V2MoO8 (C2/m), at 4 GPa / DFT-r2SCAN (remark: doubtful: the gap is so narrow that the bands may be crossed or inverted) / calculated minimum vertical band gap 1.134 eV
NdSCl (P4/nmm, tetragonal) / DFT-PBEsol / total magnetic moment per atom 1.00 μ_B/atom
Co₄PtRh₃ (R3m, rhombohedral), at 10 GPa / DFT-r2SCAN / density of states within about 0.2 eV of the Fermi energy 1.067 states/eV per atom / electron spin polarization in an energy window around E_F -34.43 % / largest local magnetic moment (spin contribution) 2.076 μB
Ca2LaPt2PdGa3 (Amm2), at 3 GPa / DFT-HSE06 / volume 20.0 Å3/atom
CrMoIr2 (P2/m) / DFT-PBEsol / ρ 16.18 g/cc / mean nearest-neighbor separation 2.594 Å / unit-cell edge length a 4.701 Å / cell parameter along the b axis 2.709 Å / unit-cell parameter c 8.581 Å / β angle of the conventional unit cell 90.14 °
SrCaNb₂O₆ (Pmn2₁, orthorhombic), +0.75% uniaxial strain along [010] / DFT-PBEsol / density of states within about 0.4 eV of the Fermi energy 0.299 states/eV per atom / strain energy 0.311 meV atom⁻¹ / uniaxial stress (+ tensile, − compressive) 1.208 GPa
ZnCdSe₄ (P2₁/c, monoclinic) / DD-RSH-CAM / calculated minimum vertical band gap 1.759 eV
TaTi₆ (I4/mmm, tetragonal) / DFT-HSE06 / density of states within about 0.2 eV of the Fermi energy 1.178 states/eV per atom